Simulation summary

With r2SCAN meta-GGA, we obtain for Sr₂CuFeO₃S in P4/nmm, tetragonal (at 300 kelvin) an ω at 50% κ_ph accumulation of 74 cm^-1 and an ω at 90% κ_ph accumulation of 376 cm^-1.
Calculations on LiTaO₂ in P6₃/mmc, hexagonal with r2SCAN meta-GGA yield an axial thermal expansivity (1/a)(da/dT) at 300 K of 7.6 10⁻⁶/K, a linear thermal expansion coefficient α_b at 300 K of 7.6 10⁻⁶/K and a linear thermal expansion coefficient along the c axis at 300 K of 18.1 10⁻⁶/K.
Calculations on holes in Ba2NBr in R-3m with r2SCAN+SOC (remark: The undoped crystal's own electrons and holes change the coefficient by 10 μV/K or more up to 10¹⁸ per cm³ at 900 K, and the second set's often at heavier doping and lower temperature too. Those values hang on the gap, and on giving electrons and holes the same relaxation time. r2SCAN usually makes a gap too narrow. HSE06 gives these bands a gap of 1.90 eV) yield a S at carrier concentration 1e+18 cm⁻³ and T = 900 K of 494 μV/K, a S at carrier concentration 1e+19 cm⁻³ and T = 900 K of 613 μV/K, a S at carrier concentration 1e+20 cm⁻³ and T = 900 K of 419 μV/K and a S at carrier concentration 1e+21 cm⁻³ and T = 900 K of 224 μV/K.
With r2SCAN meta-GGA, we obtain for Sr₂La₂O₅ in Cmce, orthorhombic a square root of the a-axis mean-square displacement of O at 298 K of 0.093 angstrom, an O rms displacement from equilibrium along b, ⟨u_b²⟩^(1/2), at 298 K of 0.106 angstrom and an O c-axis RMS displacement at 298 K of 0.101 angstrom.